α-BeO: calculated and measured properties

Lattice constant a. Calculations give 2.665 Å with DFT (LDA), 2.725 Å with BLYP, 2.705 Å with revTPSS, 2.686 Å with PBE0, 2.684 Å with r2SCANh, 2.701 Å with vdW-DF3-opt2, 2.734 Å with RPBE, 2.713 Å with DFT-PBE, 2.688 Å with hybrid DFT (HSE06), 2.666 Å with HSE06+D3, 2.705 Å with rev-vdW-DF2, 2.699 Å with B3LYP, 2.683 Å with r2SCAN+D4 and 2.696 Å with DFT-PBEsol. Measurements give 2.698 Å (bromellite (zincite type), 299 K, X-ray diffraction) and 2.69 Å.

Shear modulus. Calculations give 167 GPa with DFT (r2SCAN), 154.1 GPa with DFT-PBEsol, 137.3 GPa with SevenNet-0 (machine-learned potential), 154 GPa with AM05, 123.4 GPa with MACE-MPA-0 (machine-learned potential), 159 GPa with BEEF-vdW, 163 GPa with DFT (LDA), 167 GPa with PBE0, 153.7 GPa with DFT-PBE, 170 GPa with r2SCANh, 167 GPa with r2SCAN+U, 143.3 GPa with PET-OMAD-S (machine-learned potential), 167 GPa with hybrid DFT (HSE06) and 155 GPa with revTPSS. In the lab it is 159 GPa.

Formation energy. Calculations give -2.735 eV/atom with DFT-PBE, -2.745 eV/atom with BEEF-vdW, -3.09 eV/atom with B3LYP, -2.869 eV/atom with PBE0, -2.978 eV/atom with DFT (r2SCAN), -3.027 eV/atom with SCAN, -3.035 eV/atom with r2SCAN0, -2.772 eV/atom with SevenNet-0 (machine-learned potential), -3.002 eV/atom with r2SCANh, -2.647 eV/atom with revPBE+D3, -2.867 eV/atom with hybrid DFT (HSE06), -3.022 eV/atom with r2SCAN+rVV10, -3.051 eV/atom with optB88-vdW and -2.834 eV/atom with DFT-PBEsol. Measurements give -608 kJ/mol, or -3.15 eV/atom (formation enthalpy, wurtzite).